Calculated properties

Task: estimate the r²SCAN+U result for Na2NiRhF8 (Cmmm).
Answer: distance to the next valence band of its spin 0.06 eV

Q: What does r2SCAN meta-GGA give for Sc3TiPd4 (I4/mmm)?
A: The net magnetic moment is 0.1 μB/atom.

Q: What does r2SCAN meta-GGA give for La$_2$NiGe$_3$ (Fmmm, No. 69)?
A: The mean Bader basin volume (La) is 22.8 Å³, the mean Bader basin volume (Ni) is 18.0 Å³ and the mean Bader basin volume (Ge) is 23.4 Å³.

Q: What does r2SCAN meta-GGA give for PtAg$_6$Au (P4/mmm, No. 123)?
A: The states at the Fermi level is 0.22 per eV per atom.

Task: estimate the r²SCAN+rVV10 result for RbGaZrBr$_6$ (P$\bar{3}$1c, No. 163).
Answer: nearest neighbours (Zr–Br) 2.64 Å, nearest neighbours (Ga–Br) 3.03 Å and nearest neighbours (Rb–Br) 3.35 Å

Task: estimate the r2SCAN meta-GGA result for ZrOsGe (P$\bar{6}$2m, No. 189).
Answer: states at the Fermi level 0.44 per eV per atom

Task: estimate the r²SCAN+rVV10 result for CaLaBiTe (R3m, No. 160).
Answer: mean electron effective mass 0.31 m_e

Q: What does r²SCAN+rVV10 give for K3Tl3CdI8 (R-3m)?
A: The field gradient Vzz (K) is 0.72 ×10²¹ V/m², the field gradient's asymmetry (K) is 0.55, the quadrupole coupling size (K) is 1.05 MHz, the highest NQR line (K) is 0.550 MHz, the field gradient Vzz (Tl) is 4.45 ×10²¹ V/m² and the field gradient's asymmetry (Tl) is 0.69.

Task: estimate the r²SCAN+U result for LiNi(CO$_3$)(SO$_4$) (P2$_1$, No. 4).
Answer: formation energy -1.5 eV/atom

Task: estimate the r2SCAN meta-GGA result for Sr$_3$Nb$_4$O$_{12}$ (Im$\bar{3}$, No. 204).
Answer: interband ε2 (0.5 eV) 4.6, interband ε2 (0.75 eV) 1.2, interband ε2 (1 eV) 0.35, interband ε2 (1.25 eV) 0.14, interband ε2 (1.5 eV) 0.07 and interband ε2 (2 eV) 0.03

Q: What does r²SCAN+rVV10 give for KHgSb (P6$_3$/mmc, No. 194)?
A: The electrons per atom (filled shells, Sb 5p) is 4.4 and the band centre from the Fermi level (filled shells, Sb 5p) is -1.93 eV.

Q: What does r2SCAN meta-GGA give for MgNb$_2$Ru$_5$B$_2$ (P4/mbm, No. 127)?
A: The reflectance (450 nm) is 55 %, the reflectance (550 nm) is 57 %, the reflectance (633 nm) is 56 % and the reflectance (650 nm) is 56 %.

Task: estimate the r2SCAN meta-GGA result for Sc$_2$PtAl (P4/mmm, No. 123).
Answer: absorption of a small sphere in water (400 to 700 nm) 18 μm²/μm³ and absorption of a small sphere in water (700 to 1350 nm) 5.3 μm²/μm³

Q: What does r²SCAN+U give for RbMnCl$_3$·2H$_2$O (P$\bar{1}$, No. 2)?
A: The mean Bader basin volume (Rb) is 27.5 Å³, the mean Bader basin volume (Mn) is 10.9 Å³, the mean Bader basin volume (O) is 18.2 Å³, the mean Bader basin volume (H) is 2.2 Å³ and the mean Bader basin volume (Cl) is 31.8 Å³.

Q: What does r2SCAN meta-GGA give for La$_3$Mg$_7$Pt$_4$ (C2/m, No. 12)?
A: The colour CIELAB (L*) is 81, the colour CIELAB (a*) is 1, the colour CIELAB (b*) is 9 and the colour CIELAB (C*) is 9.

Task: estimate the r2SCAN meta-GGA result for Cu3Se8 (R-3).
Answer: reflectance (450 nm) 37 %, reflectance (550 nm) 26 %, reflectance (633 nm) 21 % and reflectance (650 nm) 23 %